First-principles data

compound; space group; case; functional; remark; E_vac − E_CBM [eV]; experimental value
hexagonal gallium monophosphide; -; (10-10) facet, 10.1 Å thin film; revPBE+D3; -; 3.58; GaP (cubic, F-43m): electron affinity 4 eV
roquesite (copper indium disulfide); -; (110) facet, 9.9 Å thin film; DFT-PBE; -; 4.50; CuInS2 (chalcopyrite, I-42d): electron affinity 4.04 eV
silicon(IV) oxide (SiO2); Pna2_1; (010) facet, 10.6 Å thin film; DFT-PBE; -; 4.22; SiO2 (amorphous): electron affinity 0.9 eV (298 K)
CdCaBr4; C2/m; ultrathin sheet, 2L; r2SCAN+D3(BJ); -; 3.88; -
orthorhombic ZnGeN2; Pna21; (100) surface, 13.6 Å film; DFT-PBEsol; -; 4.42; -
platinum disulphide (PtS2); P-3m1; ultrathin sheet, 1-layer slab; DFT (LDA); -; 4.85; -
TiHf3S8; P-3m1; ultrathin sheet, 3L; hybrid DFT (HSE06); -; 5.32; -
ScBiSb2Se6; -; Mn substituting for Sc in a sheet, 1 in 4; hybrid DFT (HSE06); doubtful; 5.69; -
bismuth oxyselenide (Bi2O2Se); I4/mmm; (101) facet, 11.2 Å thin film; DFT-PBE; -; 3.24; -
Sb2SeTe2; R3m; sheet, 2 layers; HSE06@PBE; doubtful; 3.89; -
GeSnO4; Cmmm; (010) surface, 6.6 Å film; DFT-PBEsol; -; 6.38; -
SnSSe; P2_1/m; ultrathin sheet, 2L; DFT (LDA); -; 5.60; -